DFT results

[HSE06] P on Si's site with added H near the SiO2/Si(001) interface, model 3, in the silicon, 0.3 Å away from interface 1 (remark: one site in one model): integrated spin density in charge state +1 = 1 Bohr magnetons, Hirshfeld spin moment of the Si atom carrying the most spin, charge state +1 = 0.49 Bohr magnetons
[RPBE at r²SCAN's lattice] alpha-alumina, Al-site vacancy adjacent to a C-on-Al substitution, charge +2, C1 but nearly C3 symmetry, local vibrational mode: the 2nd highest of 3 (remark: its lab check passed, but had no case like this; the ground state's spin is unsure): harmonic frequency ω = 1450 cm-1